DFT results

DFT (PBE) predicts that a (11-20) slab of Co1 Fe1 (space group R-3m, No. 166) (5.0-Å-thick slab) has a net magnetic moment of 2.2 μB per atom.
DFT (PBEsol) gives K2NaCoF6 (space group F-43m) a net magnetic moment of 0.4 μB per atom.
DFT (r2SCAN) gives MnFePdNi (space group P4mm) a net magnetic moment of 2.0 μB per atom.
DFT (PBEsol) predicts that a thin film exposing the (111) face of elemental iron (Fe) (approx. thickness 8 Å, Ru instead of the outermost Fe) has a net magnetic moment of 0.6 μB per atom.
DFT (r2SCAN) predicts that a thin film exposing the (001) face of iron monoboride (FeB) (approx. thickness 8 Å, Ni instead of the outermost Fe) has a net magnetic moment of 0.8 μB per atom.
DFT (PBE) predicts that Cr1 Fe4 (space group C2/m, No. 12) (remark: doubtful) has a net magnetic moment of 1.6 μB per atom.
DFT (r2SCAN) gives a (11-20) slab of Al3 Co3 Ti2 (space group R3m, No. 160) (4.1-Å-thick slab) (remark: doubtful) a net magnetic moment of 0.7 μB per atom.
DFT (PBEsol) gives a (110) slab of Cu1 Ni1 O4 (space group Imma, No. 74) (6.0-Å-thick slab) a net magnetic moment of 0.2 μB per atom.
DFT (LDA) predicts that Fe3 Ge1 (space group P63/mmc, No. 194) has a net magnetic moment of 1.0 μB per atom. When it is measured, the saturation moment per atom is 1.65 μB (ε (hexagonal)).
DFT (LDA) predicts that the (110) surface of Mn2CoNi (space group P4/mmm) (4.0 Å film) has a net magnetic moment of 2.3 μB per atom.
DFT (PBEsol) predicts that a (001) slab of alpha-elemental chromium (7.0-Å-thick slab) (remark: doubtful) has a net magnetic moment of 0.7 μB per atom.
revPBE predicts that O4 Ru1 Ti1 (space group Cmmm, No. 65) has a net magnetic moment of 0.2 μB per atom.
DFT (LDA) predicts that a (110) slab of Co1 Ni2 Pt3 (space group P4/mmm, No. 123) (5.7-Å-thick slab) has a net magnetic moment of 0.7 μB per atom.
hybrid DFT (HSE06) predicts that a (001) slab of ε-iron monosilicide (space group P213, No. 198) (4.4-Å-thick slab) has a net magnetic moment of 1.1 μB per atom.
DFT (PBE) gives a (100) slab of Fe1 Ni2 (space group I4/mmm, No. 139) (5.0-Å-thick slab) a net magnetic moment of 1.4 μB per atom.
DFT (PBE) gives O9 Ru1 Sr3 Ti2 (space group P-3m1, No. 164) a net magnetic moment of 0.1 μB per atom.
HSEsol gives a sheet of VSnS4 a net magnetic moment of 0.2 μB per atom.
DFT (PBEsol) predicts that a thin film exposing the (100) face of moly disilicide (MoSi2) (approx. thickness 8 Å, Nb instead of the outermost Mo) has a net magnetic moment of 0.1 μB per atom.
DFT (PBE) gives Cr1 Li1 S1 Se1 (space group R3m, No. 160) a net magnetic moment of 0.8 μB per atom.
PBE+D3(BJ) predicts that Cu2 O8 S1 Se1 (space group Amm2, No. 38) has a net magnetic moment of 0.2 μB per atom.
DFT (PBE) predicts that a (111) slab of L12 Fe3Ni (8.3-Å-thick slab) has a net magnetic moment of 2.2 μB per atom.
LDA+U predicts that a (11-20) slab of copper chromium disulfide (CuCrS2) (space group R3m, No. 160) (7.0-Å-thick slab) has a net magnetic moment of 0.8 μB per atom.
DFT (r2SCAN) gives the (001) surface of CoIr2 (space group C2/c) (6.5 Å film) (remark: doubtful) a net magnetic moment of 0.7 μB per atom.
RPBE predicts that CoCu3 (space group Pm-3m) has a net magnetic moment of 0.3 μB per atom.
DFT (PBEsol) gives the (111) surface of L12 Fe3Pd (space group Pm-3m) (4.3 Å film) a net magnetic moment of 2.3 μB per atom.
DFT (PBEsol) gives a (11-20) slab of NiAs-type ferrous telluride (8.0-Å-thick slab) a net magnetic moment of 0.8 μB per atom.
DFT (r2SCAN) gives a 2D slab of Hf1 Te4 V1 (space group P2/m, No. 10) (2 layers thick) a net magnetic moment of 0.3 μB per atom.
DFT (PBEsol) gives C1 N1 V1 Zr1 (space group P3m1, No. 156) a net magnetic moment of 0.1 μB per atom.
PBEsol0 predicts that Cr1 K1 S7 Sb2 (space group C2, No. 5) has a net magnetic moment of 0.3 μB per atom.
DFT (PBEsol) predicts that a thin film exposing the (0001) face of Co3 Ta1 (approx. thickness 10 Å, Al instead of the outermost Co) has a net magnetic moment of 0.1 μB per atom.
DFT (LDA) predicts that a thin film exposing the (100) face of manganese(IV) oxide (MnO2) (approx. thickness 9 Å, Se instead of the outermost O) has a net magnetic moment of 1.0 μB per atom.
DFT (PBE) predicts that a (101) slab of ThCr2Si2-type SrCo2P2 (7.1-Å-thick slab) has a net magnetic moment of 0.0 μB per atom.